| formula | symmetry | system | theory | ΔEf [eV/atom] | experiment |
|---|---|---|---|---|---|
| Cs2TlBiSe3 | P2_13 | - | r2SCAN+rVV10 | -0.89 | - |
| BaGe | Cmcm | - | r²SCAN | -0.72 | - |
| PbGe12Si11O48 | C2 | - | r²SCAN | -2.26 | - |
| LiMgRhF6 | P42nm | - | r²SCAN | -2.81 | - |
| Mn4SnBi3 | P6_3/mmc | - | r2SCAN+rVV10 | -0.04 | - |
| LiMgGaTe3 | I-42d | - | r2SCAN+rVV10 | -0.81 | - |
| W9Si18H | I-4m2 | non-spin-polarized | r²SCAN | -0.20 | - |
| Ni4MnGe3O12 | R-3 | - | r2SCAN+U | -1.66 | - |
| NaZrTi4NbSi10As2 | Pmm2 | - | r²SCAN | -0.60 | - |
| WNiB2 | Cmcm | - | r²SCAN | -0.25 | - |
| Hf4Zr9N14 | P-3m1 | - | r²SCAN | -1.87 | - |
| Ti7MoN8 | P-43m | - | r²SCAN | -1.74 | - |
| Si12O23 | P2 | - | r²SCAN | -2.94 | - |
| Fe3Ni2Al5 | R-3m | - | r²SCAN | -0.39 | - |
| LiNi8Ga3O16 | P-4m2 | - | r²SCAN | -1.43 | - |
| BeSnP2 | Pna2_1 | - | r2SCAN+rVV10 | -0.29 | - |
| CaN2 | I4/mmm | - | r²SCAN | -0.64 | - |
| Sr2Ta2O7 | Cmc2_1 | - | r2SCAN+rVV10 | -3.38 | - |
| RaCaTi2O6 | Pm-3m | - | r2SCAN+rVV10 | -3.39 | - |
| CaZn2P2 | P-3m1 | - | r²SCAN | -0.85 | - |
| Na2SO3 | P-3 | - | r²SCAN | -1.81 | formation enthalpy = -1123 kJ/mol, or -1.9399 eV/atom (298.15 K) |
| ZnGeTeO6 | P312 | - | r²SCAN | -1.45 | - |
| Si7N8 | Imm2 | - | r²SCAN | -0.99 | - |
| GaZr2CS2 | P-3m1 | - | r²SCAN | -1.16 | - |
| HfTl | Cmcm | - | PBEsol | 0.10 | - |
| ordered BaZr0.25Ti0.75O3 | I4mm | - | r²SCAN | -3.45 | - |
| Bi3AsO6 | P2_1 | - | r²SCAN | -1.29 | - |
| V2Mo3Te10 | C2/m | - | r2SCAN+D4 | -0.32 | - |
| La2MgSi2 | P4/mbm | - | r²SCAN | -0.72 | - |
| Ba3TeS2 | P-3m1 | - | r2SCAN+rVV10 | -2.31 | - |
| La5Bi2O12 | C2/m | - | r2SCAN+rVV10 | -2.85 | - |
| Ba3InN3 | P6_3/m | - | r²SCAN | -0.51 | - |